Simulation summary

Q: What does PBE+D3(BJ) give for Sb incorporated on the Se sublattice (Sb$_\text{Se}$) in GeSSe in P3m1, #156 (substitution level 1/9)?
A: The energy of substitution is 0.2 eV.

Task: estimate the PET-MAD-S 1.6 (machine-learned potential) result for I substituting for Te in a sheet of HfSiTe (under +0.5% of biaxial strain in its plane, 1 in 8).
Answer: energy of substitution 0.1 eV

Q: What does PBEsol give for Sn incorporated on the Sb sublattice (Sn$_\text{Sb}$) in Ir$_2$SbAsS$_2$ in P2$_1$, #4 (substitution level 1/4)?
A: The energy of substitution is 0.9 eV.

Task: estimate the PET-OMat-S (machine-learned potential) result for vanadium incorporated on the Cr sublattice in W$_2$MoCrN$_4$ in P$\bar{3}$m1, #164 (substitution level 1/4).
Answer: energy of substitution -1.1 eV

Q: What does SevenNet-0 (machine-learned potential) give for Bi incorporated on the Pb sublattice (Bi$_\text{Pb}$) in rock salt PbTe in Fm$\bar{3}$m, #225 (substitution level 1/16)?
A: The energy of substitution is 0.5 eV.

Task: estimate the PW91 result for Co incorporated on the Cu sublattice (Co$_\text{Cu}$) (site 1 of 2) in CaCu$_2$SnSe$_4$ in I$\bar{4}$, #82 (substitution level 1/8) (remark: doubtful: it includes the strain energy of another functional's geometry).
Answer: energy of substitution 0.7 eV

Task: estimate the SevenNet-0 (machine-learned potential) result for C substituting for N (site 2 of 4) in Si2GeN4 in P21/m (1 in 16).
Answer: energy of substitution 3.2 eV

Q: What does PBEsol give for B incorporated on the Si sublattice (B$_\text{Si}$) (site 1 of 2) in SnSi$_2$Ge$_3$ in Pmn2$_1$, #31 (substitution level 1/8) (remark: doubtful)?
A: The energy of substitution is 0.8 eV.

Task: estimate the PET-OMat-S (machine-learned potential) result for Hg substituting for Ga (site 3 of 5) in Ga5PAs4 in Cm (1 in 15).
Answer: energy of substitution 1.3 eV

Q: What does BLYP give for Cd incorporated on the Zn sublattice (Cd$_\text{Zn}$) (next to 1 S and 3 Se) in Zn$_2$SSe in P3m1, #156 (substitution level 1/18) (remark: doubtful: it includes the strain energy of another functional's geometry)?
A: The energy of substitution is 0.3 eV.

Q: What does revPBE+D3(BJ) give for Al incorporated on the Hg sublattice (Al$_\text{Hg}$) (site 3 of 3) in HgZnS$_2$ in P3m1, #156 (substitution level 1/9) (remark: doubtful: it includes the strain energy of another functional's geometry)?
A: The energy of substitution is -1.7 eV.

Q: What does MACE-MPA-0 (machine-learned potential) give for Mg substituting for In (site 2 of 2) in In5GaN6 in P31m (1 in 15)?
A: The energy of substitution is -1.4 eV.

Task: estimate the SevenNet-l3i5 (machine-learned potential) result for Sn substituting for P in cristobalite-type BPO4 in I-4 (1 in 5).
Answer: energy of substitution 5.5 eV

Q: What does PBE give for In incorporated on the Bi sublattice (In$_\text{Bi}$) in Au$_4$SnBi in R3, #146 (substitution level 1/4)?
A: The energy of substitution is -0.2 eV.

Q: What does PBE give for Br incorporated on the Cl sublattice (Br$_\text{Cl}$) in hexagonal LaCl$_3$ (substitution level 1/18)?
A: The energy of substitution is 0.5 eV.

Q: What does PBE give for Ga incorporated on the Si sublattice (Ga$_\text{Si}$) (site 2 of 3) in Pt$_4$GeSi$_3$ in Pm, #6 (substitution level 1/12) (remark: doubtful: it includes the strain energy of another functional's geometry)?
A: The energy of substitution is -0.4 eV.

Q: What does PBEsol give for I substituting for Se in CdHgSSe in P3m1 (1 in 9)?
A: The energy of substitution is 0.2 eV.

Task: estimate the r2SCAN result for Y incorporated on the Hf sublattice (Y$_\text{Hf}$) (site 1 of 2) in Hf$_3$ZrO$_8$ in Amm2, #38 (substitution level 1/6) (remark: doubtful).
Answer: energy of substitution 2.3 eV

Q: What does PBEsol give for P incorporated on the N sublattice (P$_\text{N}$) (site 3 of 3) in Zr$_6$CN$_5$ in P2/m, #10 (substitution level 1/10)?
A: The energy of substitution is 3.1 eV.

Q: What does PBE give for Cd incorporated on the Ga sublattice (Cd$_\text{Ga}$) in GaAlP$_2$ in P$\bar{4}$m2, #115 (substitution level 1/8) (remark: doubtful)?
A: The energy of substitution is 1.5 eV.

Task: estimate the PBEsol result for Al incorporated on the B sublattice (Al$_\text{B}$) in hexagonal ReB$_2$ (substitution level 1/16).
Answer: energy of substitution 3.4 eV

Task: estimate the PET-OMat-S (machine-learned potential) result for Bi incorporated on the Ge sublattice (Bi$_\text{Ge}$) (site 5 of 5) in SiGe in Cm, #8 (substitution level 1/15).
Answer: energy of substitution 1.5 eV

Task: estimate the PBE result for Cu incorporated on the Mg sublattice (Cu$_\text{Mg}$) in Mg$_2$Pb in Fm$\bar{3}$m, #225 (substitution level 1/16) (remark: doubtful).
Answer: energy of substitution 0.9 eV

Task: estimate the PBEsol result for Zn incorporated on the In sublattice (Zn$_\text{In}$) (site 3 of 3) in In$_3$Ga$_2$AlN$_6$ in P3m1, #156 (substitution level 1/9).
Answer: energy of substitution 0.9 eV

Task: estimate the LDA result for Te incorporated on the Se sublattice (Te$_\text{Se}$) in PbSe in Cmcm, #63 (substitution level 1/12).
Answer: energy of substitution 0.4 eV

Task: estimate the MACE-MPA-0+D3(BJ) (machine-learned potential) result for Sn substituting for Ga (site 3 of 4) in Ga4PAs3 in P3m1 (1 in 16).
Answer: energy of substitution 0.7 eV

Q: What does PBE give for Zn substituting for Au (site 2 of 2) in KAuCl4 in P21/c (1 in 4)?
A: The energy of substitution is -0.6 eV.

Q: What does r2SCAN give for Sn incorporated on the Lu sublattice (Sn$_\text{Lu}$) in LaY$_2$LuO$_6$ in P3m1, #156 (substitution level 1/4) (remark: doubtful)?
A: The energy of substitution is 6.5 eV.

Task: estimate the SevenNet-l3i5 (machine-learned potential) result for Ge substituting for Sb in GaAlAsSb in Pmm2 (under -3% of biaxial strain in the (001) plane ({001} on the underlying tetragonal axes), 1 in 8).
Answer: energy of substitution 0.1 eV

Task: estimate the r2SCAN result for Ba incorporated on the La sublattice (Ba$_\text{La}$) in LaPd$_2$Ge$_2$ in I4/mmm, #139 (substitution level 1/5).
Answer: energy of substitution 1.3 eV

Task: estimate the MACE-MPA-0 (machine-learned potential) result for Zn incorporated on the Ga sublattice (Zn$_\text{Ga}$) (site 1 of 3) in Ga$_3$Sn in Cm, #8 (substitution level 1/24).
Answer: energy of substitution 0.0 eV

Q: What does AM05 give for vanadium incorporated on the Re sublattice in TiReSi in P31m, #157 (substitution level 1/9) (remark: doubtful: it includes the strain energy of another functional's geometry)?
A: The energy of substitution is 0.5 eV.